Computed values

Formula & Space group & System & Method & Remark & Result \\
\hline
ScHfIr2 & P4/mmm & (110) surface, 11.0 Å film & HISS & - & density of states within about 0.2 eV of the Fermi level 0.562 states/eV per atom \\
tetragonal AlAg4(110) & I4/m & 4.5 Å thin film & r²SCAN & doubtful & density of states within about 0.2 eV of the Fermi level 0.302 states/eV per atom \\
tetragonal CuYSb2 & P4/nmm & - & GGA-PBEsol & - & density of states within about 0.2 eV of the Fermi level 0.301 states/eV per atom \\
InGaBi2 & C2/m & (110) surface, 12.8 Å film & r²SCAN & doubtful & density of states within about 0.2 eV of the Fermi level 0.377 states/eV per atom \\
orthorhombic Cu2SiSe3(010) & Imm2 & 11.5 Å thin film & DFT-LDA & - & density of states within about 0.2 eV of the Fermi level 0.083 states/eV per atom \\
tetragonal Mn5VNb4(110) & P4/mmm & 4.2 Å thin film & GGA-PBEsol & doubtful & density of states within about 0.2 eV of the Fermi level 1.241 states/eV per atom; spin polarisation near the Fermi level -30.22 %; largest spin moment on one atom 1.558 μB \\
cubic Zn4Pd4Ba3(001) & I-43m & 7.9 Å thin film & optB88-vdW & - & density of states within about 0.2 eV of the Fermi level 0.479 states/eV per atom \\
monoclinic Ti2Se(100) & C2/m & 6.9 Å thin film & r²SCAN & - & density of states within about 0.2 eV of the Fermi level 1.173 states/eV per atom \\